Computed values

HSE06 ΔSCF gives an N atom (bonded to 1 H at 1.01 Å and 2 Si at 1.70 Å; 3.1 Å from the defect's centre; 4.2 Å into the amorphous Si3N4 from the interface) at a Si dangling bond (backed by three N) with added Br (charge 0; 2.6 Å into the amorphous Si3N4 from the interface) in a stack of SiO2 on Si3N4 (remark: atoms' shifts narrowly missed their lab check; one small model of the interface) a N 1s CLS vs. mean BE inside defect-free a-Si3N4 of 0.10 eV. ωB97M-V//r2SCAN+rVV10 predicts that the reaction O-H* + O-ZrCl3* → (O)2ZrCl2* + HCl (later ligand exchange; following O-H* + ZrCl4 → O-ZrCl3* + HCl; the grafted Zr is bonded to one O and two OH of the surface) on hexagonal La2O3(0001) hydroxylated to 10.0 OH/nm² (1.20 nm² cell) (remark: r2SCAN+rVV10 missed its lab check on barriers; a lower path may exist; may be largely strain; other bonds change too; the path ends above the lowest product, and the step's own rise may be far lower) has an overall energy barrier including desorption (largest rise from any state to a later one) of 2.46 eV. r2SCAN gives the Al–O complex (Al_Y–O_i) in cubic Y2O3 (in its lowest form at each charge) (remark: not checked against measurements) a relaxation volume in charge state 0 of -7.3 Å3, a minimum dE_f/dε over defect orientations for biaxial tensile strain in the (001) plane, charge state 0 of 39 meV/%, a (dE_f/dε_∥)_max over orientations, (001) biaxial strain, tension positive, q = 0 of 84 meV/%, a strain sensitivity of the defect formation energy under [110] uniaxial tensile stress, signed minimum over orientations (q = 0) of -5 meV/% and a strain derivative of the defect formation energy for uniaxial stress along [110] (tensile strain positive), charge state 0, maximum over defect orientations of 53 meV/%. LAK on r2SCAN geometries predicts that an O atom (bonded to 2 In and 2 Zn; 3.22 Å from the defect) at an O vacancy with one H 3.4 Å away (charge -1; as H on metal; the missing O was bonded to 1 Ga and 2 Zn; the metals nearest to the vacant site are Zn at 1.6 Å, Zn at 1.7 Å, Zn at 2.1 Å, Zn at 2.2 Å and Zn at 3.3 Å) in amorphous 1:1:4 indium-gallium-zinc oxide (remark: such values missed their lab check; a learned potential made the glass; it may ionize in a larger cell; metals trap two of the electrons, and in HSE06 such forms are almost never as stable as charge +1; includes a lasting rearrangement of the glass) has a C_Q (e²qQ/h) of ¹⁷O of -3.05 MHz. PBEsol on HSE06 geometries gives the O–H complex (O_N–H_i) in cubic BN (charge +1, spin 1/2, about C3v symmetry, nucleus: B with 4 N at 1.54 to 1.57 Å, 3.32 Å from the atom with the most spin, mean of 3 alike) (remark: this charge is never the stable one) an a_iso(¹¹B) of 15.2 MHz, an axial part b of the boron-11 hyperfine tensor (where A∥ = a + 2b) of 1.96 MHz, a ¹¹B nuclear quadrupole coupling eQV_zz/h of -0.31 MHz and a spin-up minus spin-down electron count in the atom's Voronoi cell of 0.019 electrons. rev-vdW-DF2//r2SCAN+rVV10 gives the reaction O-Ta(NtBu)(NEt2)2* + H2O → O-Ta(NtBu)(NEt2)(OH)* + HNEt2 (co-reactant's ligand exchange; following O-H* + Ta(NtBu)(NEt2)3 → O-Ta(NtBu)(NEt2)2* + HNEt2; the grafted Ta is bonded to one O of the surface) on amorphous Ta2O5 with 4.7 OH per nm² (1.27 nm² cell) (remark: r2SCAN+rVV10 missed its lab check on barriers; one patch of a glass that a learned potential made; the starting surface has a lower form) an activation barrier from the adsorbed state of 0.33 eV, a transition state energy with respect to the isolated reactants of -0.36 eV, an activation energy of the reverse reaction starting from the adsorbed products of 0.75 eV and an overall energy barrier including desorption (largest rise from any state to a later one) of 0.73 eV. HSE06 on r2SCAN geometries predicts that a Zn atom (bonded to 4 O; 3.23 Å from the defect) at interstitial H (charge +1; as a hydroxyl; nearest metals Zn at 2.5 Å, Zn at 2.5 Å, Zn at 2.6 Å, Zn at 2.8 Å and Zn at 2.9 Å) in amorphous Ga-Zn-O with Ga:Zn = 1:5 (remark: such values missed their lab check; a learned potential made the glass; includes a lasting rearrangement of the glass) has a ⁶⁷Zn quadrupolar coupling constant C_Q of -15.1 MHz. one-shot HSE06 on r2SCAN+rVV10 orbitals and geometries gives a free-standing (100) film of 6 cation layers cut from α-PbO2-type (Pbcn) TiO2 (indexed on a 4.5 × 5.5 × 4.9 Å cell, with 3 H2O taken up on each face per 27 Å² cell) (remark: not checked against measurements; some molecules are loosely bound and turn easily; sensitive to the arrangement of H; one-shot gaps come out too wide in this compound; the k-mesh can miss a band edge) an E_ea relative to the bulk conduction-band edge (mean of both sides) of 3.40 eV. ωB97M-V//ωB97X-D3(BJ) predicts that the gas-phase dissociation In(NH2)(NHtBu)2⁻ → In(NH2)(NHtBu)⁻ + NHtBu (remark: not checked against measurements) has a dissociation energy at 0 K of 1.56 eV. r2SCAN+rVV10 predicts that perovskite BaTiO3 with 4 Sr for Ba and 4 Hf for Ti in 8 formula units (one quasi-random cell, stress-free, space group P1) (remark: not checked against measurements) has an average Hf bond length of 2.065 angstrom, a shortest Hf–ligand distance of 2.022 angstrom, a Hf-site ECoN of 6, a largest Hf displacement magnitude u_max from ideal positions of 0.05 angstrom and a largest O displacement magnitude u_max from ideal positions of 0.38 angstrom. RPBE//r2SCAN+rVV10 gives the reaction Ni(OCH3)2* → Ni vacancy + Ni(OCH3)2(g) at a top Ni atom (originally bonded to 5 F) on (110) facet of NiF2 (1.20 nm² cell) (remark: not checked against measurements) a desorption energy (E_des) of the etch product of 2.11 eV. r2SCAN predicts that the 13 O atoms (those within 4 Å of the defect) at an O vacancy holding one H (charge +1; as H on metal; the missing O was bonded to 1 In and 2 Ga; nearest metals Ga at 1.7 Å, Ga at 1.8 Å, In at 2.6 Å, Ga at 3.3 Å and In at 3.7 Å) in amorphous In-Ga oxide (In:Ga = 1:5) (remark: not checked against measurements; a learned potential made the glass; without the cell's charged background, about 0.2 eV higher per unit of positive charge) has a mean initial-state ΔE_B(O 1s) relative to the same atoms with no defect of 0.14 eV. r2SCAN gives a Zn atom (bonded to 5 O; to 4 O without the defect; 2.70 Å from the defect) at interstitial H (charge -1; as H on metal; nearest metals Zn at 1.6 Å, In at 2.0 Å, Zn at 2.7 Å, Zn at 2.8 Å and Zn at 3.1 Å) in amorphous In-Ga-Zn oxide (In:Ga:Zn = 4:2:3) (remark: not checked against measurements; a learned potential made the glass; usually not the lowest form at this charge; includes a lasting rearrangement of the glass; without the cell's charged background, about 0.2 eV higher per unit of positive charge; with the core hole its sign may differ) an initial-state chemical shift of the Zn 1s binding energy from its mean in the defect-free film of -0.12 eV and a defect-induced initial-state shift in the Zn 1s binding energy of the same atom of -0.29 eV. HSE06 on r2SCAN geometries gives an In atom (bonded to 5 O at 2.08 to 2.27 Å) in amorphous In-Ga-Zn oxide (In:Ga:Zn = 4:1:1) (defect-free, quenched sample 5) (remark: such values missed their lab check, which had only other elements; a learned potential made the glass) a C_Q(¹¹⁵In) of -254 MHz. r2SCAN predicts that one impact of a neutral 50 eV Ar atom on initially clean buckled-dimer Si(100)-p(2×2) with 10.2 Cl atoms added per nm² (incident along the normal, aimed at a point 0.1 Å from the middle of the widest gap between the top atoms, on a line that passes 0.29 Å from Cl 1.1 Å below the top and 0.60 Å from Si 3.0 Å below the top, slab at 0 K, at the moment of the greatest force on the projectile) (remark: not checked against measurements; one trajectory, not a mean) has a potential energy relative to the slab at rest and the projectile at infinity of 25.44 eV. LAK on r2SCAN geometries gives an O atom (neighbours Ga at 1.87 Å (which has 4 O), Ga at 1.88 Å (4 O), Ga at 1.92 Å (4 O); 2.56 Å from the defect) at an O vacancy holding one H (charge +1; as H on metal; the missing O was bonded to 3 Ga; nearest metals Ga at 1.9 Å, Ga at 2.2 Å, Ga at 2.6 Å, Ga at 2.7 Å and Ga at 2.9 Å) in amorphous Ga2O3 (remark: such values missed their lab check; a learned potential made the glass) a C_Q (e²qQ/h) of ¹⁷O of 5.86 MHz and a η_Q of 0.17. PBEsol ΔSCF on HSE06 geometries predicts that an O atom (bonded to 2 Si at 1.61 to 1.66 Å with an angle of 140°; 3.8 Å from the defect's centre; at the interface) at a Si dangling bond (backed by three Si, a centre of the Pb family) (charge 0; spin moment 1 μB; 1.6 Å into the Si from the interface) in a stack of SiO2/Si(111) (model 2) (remark: atoms' shifts narrowly missed their lab check; one small model of the interface) has an initial-state component of the O 1s binding-energy shift, referenced to the average peak position inside the pristine a-SiO2 of 0.00 eV and an O 1s binding energy shift arising from final-state effects, relative to the average line inside the amorphous SiO2 in the absence of the defect of -1.02 eV. r2SCAN predicts that V_O near the SiO2/polar-face 4H-SiC interface (model 3) (3.1 Å into the amorphous SiO2 from interface 2, the C face, (000-1), of 4H-SiC against SiO2, at a site bonded to 2 Si) (remark: one site in one model; shallow levels aren't counted) has a stable charge state across the 4H-SiC band gap of 0.00 e. r2SCAN predicts that Os diffusing by the vacancy mechanism in Ru2Al3 (I4/mmm, #139) (on Al's site, paired with a vacancy of Al) has a Bader charge on Os at the saddle point of -1.23 e, an Os magnetic moment at the saddle point of 0.49 Bohr magnetons, a saddle-point relaxation volume of -4.0 Å3, a nearest osmium-ruthenium distance at the transition state of 2.52 angstrom and a nearest osmium-aluminum distance at the transition state of 2.56 angstrom. LAK with a full core hole on r2SCAN geometries predicts that an O atom (neighbours Zn at 1.91 Å (which has 4 O), Zn at 1.93 Å (4 O), In at 2.15 Å (5 O); 3.14 Å from the defect) at an O vacancy (charge +2; the missing O was bonded to 1 In and 3 Zn; nearest metals Zn at 2.5 Å, In at 2.8 Å, Zn at 2.9 Å, Zn at 3.0 Å and Zn at 3.1 Å) in amorphous In-Zn-O with In:Zn = 1:2 (remark: such values missed their lab check; a learned potential made the glass) has a change in oxygen K-edge X-ray absorption onset energy from that of the same atom without the defect of -0.17 eV and a ΔE_centroid (O K-edge XAS, relative to the same atom without the defect) of 0.11 eV. HSE06 on r2SCAN+rVV10 geometries predicts that polar orthorhombic (Pca21) Hf0.5Zr0.5O2 with Ba on 3.12% of the cation sites and compensating vacancies on 1.56% of the O sites ((001) film at -2% biaxial strain, one quasi-random Zr16Hf15BaO63 cell, uniform polarization reversal with the polar and spacer layers swapping roles) (remark: not checked against measurements) has an energy barrier for polarization reversal of 71.9 meV per formula unit. r2SCAN+rVV10 gives a 1T-MgCl2 bilayer in the AA (AbC AbC) configuration (sites lettered from the bottom, anions in capitals) (remark: not checked against measurements; the conduction edge is a shallow state that may depend on the vacuum's width) an E_CBM at Γ w.r.t. the vacuum above the top surface of -1.766 eV, a CBM weight on layer 1 from the bottom of 50 % and a CBM weight on layer 2 from the bottom of 50 %. binary-encounter-Bethe (BEB) theory on Hartree-Fock orbitals with an ωB97M-V threshold gives gaseous N2 (name: nitrogen) (remark: not checked against measurements; its ionization threshold is unsure) a k_iz (Maxwellian, T_e = 2 eV) of 4.9e-18 m³/s and a k_iz (Maxwellian, T_e = 3 eV) of 1e-16 m³/s. optB88-vdW on rev-vdW-DF2 geometries predicts that an ordered monolayer of the phosphonic acid C11H25O4P (R-PO(OH)2 → RPO3H* + ½ H2, R = 11-hydroxyundecyl) on uncoated NiAl(110) substrate (4.33 molecules per nm², 1 per cell) (remark: not checked against measurements; noisy by about 0.05 eV) has a WF of the uncoated surface of 4.92 eV. HISS predicts that the Sb–vacancy complex (Sb_Si–Va_Si) in zinc-blende Si0.5Ge0.5 (F-43m, #216) (an ordered alloy, net spin 2 μB at charge -1 and 1 μB at charge -2) (remark: the same atoms are lower as another defect; the spin is unsure; it has rearranged away from the named sites) has a ΔQ in the one-dimensional configuration coordinate diagram (-1/-2) of 14.42 amu^½ Å and a largest single-atom relaxation between charge states -1 and -2 of 1.58 angstrom. HSE06 predicts that an O monovacancy close to the am-SiO2/beta-Ga2O3(010) heterointerface (5.3 Å into the β-Ga2O3 from interface 1, at a site bonded to 3 Ga) (remark: one site in one model; shallow levels aren't counted) has a stable defect charge with Fermi energy at the valence band top of β-Ga2O3 of 2 e and a ground-state charge q at the n-type limit (E_F = CBM) of β-Ga2O3 of 0.00 e. r2SCAN-D4/SMD//B3LYP-D4 gives Si–O bond cleavage in SiF3-OSi(OH)3 (a cluster model of SiO2) by HF2⁻ in aqueous solution (1 further explicit water, etchant at 1 mol/L, associative path) (remark: this method missed its lab check; with so few waters the separated reactants lie too high, so the etchant seems too reactive) a Gibbs free energy of the third intermediate (adduct) relative to the separated reactants at 25 °C of -47.2 kJ mol⁻¹, a ΔG(TS4) vs. separated reactants (Si–O cleavage, 25 °C) of -32.7 kJ mol⁻¹ and a product-complex free energy at 25 °C, referenced to the free reactants of -52.2 kJ mol⁻¹. r2SCAN+rVV10 gives a tetragonal P4mm BaTiO3(001) ferroelectric capacitor with Pt(001) electrodes under short-circuit boundary conditions (17 cation planes thick, ending in TiO2, fcc Pt strained to fit the film, abrupt single-domain model, with Al in place of all the outermost cations at its top interface, polarized toward the top interface, planes counted from the interface that the polarization points away from) (remark: not checked against measurements) an average atoms-in-molecules (AIM) charge per cation in cation layer 7 of 2.30 e, an average atoms-in-molecules (AIM) charge per cation in cation layer 8 of 1.56 e, an average atoms-in-molecules (AIM) charge per cation in cation layer 9 of 2.30 e, an average atoms-in-molecules (AIM) charge per cation in cation layer 10 of 1.56 e, an average atoms-in-molecules (AIM) charge per cation in cation layer 11 of 2.29 e and an average atoms-in-molecules (AIM) charge per cation in cation layer 12 of 1.56 e. HSE06-D3(BJ) on r2SCAN+rVV10 geometries predicts that one Br atom on a free-standing h-BN monolayer with a single-hexagon pore (six atoms removed), each of the 6 pore-edge atoms saturated by one H (remark: r2SCAN+rVV10 missed the one such barrier measured; partly strain, at r2SCAN+rVV10's lattice constant) has an energy of the membrane-crossing transition state relative to the separated atom and sheet of 1.08 eV, a permeation transition-state energy relative to ½ Br2 of 2.23 eV and a ΔE_TS (permeation, pristine-sheet adatom reference) of 1.50 eV. ωB97M-V/SMD//B3LYP-D4 predicts that the second transition state in the aqueous cleavage of the Si-Si bond of Si(OH)F-Si on an edge of a ten-atom cage cut from silicon and capped with H, as on a (100) face (a cluster model of silicon) by HF2⁻ with NH4⁺ (3 further explicit waters, etchant at 1 mol/L, its parts already together, associative path; at this point: Si-Si breaks) has a WBI(Si–Si_leaving) of 0.13, an IAO net charge q(Si) of the central atom of 1.59 e and an IAO charge on the leaving Si of -0.42 e. DD-PBE0 on r2SCAN geometries gives interstitial Ga in low-density vitreous SiO2 (charge +1, Fermi level at mid-gap, mean over cells' lowest sites) (remark: not checked against measurements; the glass is a bond-switching model) a solution energy referenced to the isolated Ga atom of -2.34 eV. HSE06 on r2SCAN geometries predicts that an O atom (bonded to 1 Ga and 2 Zn; 2.90 Å from the defect) at an O vacancy (charge 0; the missing O was bonded to 1 Ga and 2 Zn; nearest metals Ga at 1.5 Å, Zn at 1.8 Å, Zn at 2.1 Å, Ga at 2.8 Å and Ga at 3.3 Å) in amorphous Ga-Zn-O with Ga:Zn = 1:1 (remark: such values missed their lab check; a learned potential made the glass; the sign means little, as η is near 1) has a C_Q (e²qQ/h) of ¹⁷O of 5.39 MHz.